LDA predicts that In3P2As (P3m1) has an a-axis length of 4.172 angstrom, a c-axis lattice parameter of 10.22 angstrom, a density of 5.189 g/cm3, a ⟨dNN⟩ of 2.539 angstrom and a smallest interatomic separation of 2.525 angstrom.

optB88-vdW predicts that a (100)-oriented film of NaGa4 (about 8 Å thick) (remark: doubtful) has a near-Fermi-level density of states (DOS, window half-width ≈ 0.2 eV) of 0.429 states/eV per atom.

PET-OMAD-S (machine-learned potential) predicts that InGa2P3 (Imm2, #44) has a volume of 21.8 Å³/atom.

PET-MAD-S 1.6 (machine-learned potential) gives the (100) surface of MoGeSi (I4mm) (4.9 Å film) a surface energy of 2.29 J/m^2.

PBEsol predicts that RuNiSi4(101) surface (P4/mmm, #123) (15.9 Å film) has a calculated energy gap of 0.00 eV.

SevenNet-0 (machine-learned potential) predicts that the neutral niobium vacancy (VNb) in TiNbO4 (Cmmm, #65) (24-atom cell, from the pure elements) has an E_f of 4.17 eV.

PET-OMAD-S+D3(BJ) (machine-learned potential) gives a 2D sheet of ZrSnS2Se2 (Pm, #6) (3 layers) a cleaving energy of 0.62 J/m^2.

PBEsol gives Ag3NbTe3S (R3m, #160) a density of 5.842 g/cm3, a ⟨dNN⟩ of 2.522 angstrom, an a-axis length of 8.526 angstrom, a c-axis lattice parameter of 11.26 angstrom, a mean nearest-neighbour (NN) distance of sulfur for a coordination number of 4 of 2.441 angstrom and a mean nearest-neighbour (NN) distance of tellurium for a coordination number of 4 of 2.718 angstrom.

HSE06@PBE predicts that wurtzite AlN(10-10) surface (P63mc, #186) (13.5 Å film) has a VBM depth below vacuum of 6.58 eV. As measured, AlN (P63mc) has an ionisation energy of 9.5 eV (air-exposed epitaxial film, unchanged after sputter and anneal, synchrotron ARUPS).

PBE predicts that Si5CGe4 (R3m, #160) has a near-Fermi-level density of states (DOS, window half-width ≈ 0.4 eV) of 0.086 states/eV per atom.

PBE predicts that nitrogen-site carbon (CN) in osbornite (TiN) (1 in 16) has a near-Fermi-level density of states (DOS, window half-width ≈ 0.4 eV) of 0.414 states/eV per atom.

PET-MAD-S 1.6+D3(BJ) (machine-learned potential) predicts that InGa2AlSb4 (P3m1, #156) has a Hill shear modulus of 26.09 GPa, a Young's modulus (Voigt–Reuss–Hill average) of 66.51 GPa, an elastic stiffness coefficient c11 of 87.03 GPa, an elastic stiffness coefficient c12 of 33.52 GPa, an elastic stiffness coefficient c13 of 24.47 GPa and an elastic stiffness coefficient c33 of 104.0 GPa.